Computed values

HSE06 predicts that Zn$_6$SSe$_5$ in P3m1 has a computed smallest valence-to-conduction band gap at the same k-point of 2.503 eV.
HSE06 predicts that SnSe2 in I-42d (on the lattice of GeSe2) has a computed smallest valence-to-conduction band gap at the same k-point of 2.062 eV. In the lab, unstrained SnSe2 (CdI2 type, P-3m1) shows a smallest direct gap of 1.62 eV (single crystal, 300 K, forbidden direct transitions, optical absorption edge).